crystal, symmetry, system, functional, DOS near EF (about ±0.4 eV) [states/eV per atom]
orthorhombic Ir2 La5 Sn1, "Fmmm, orthorhombic", "Al(Sn), on 1 of 4 sublattice sites", MGGAC, 0.943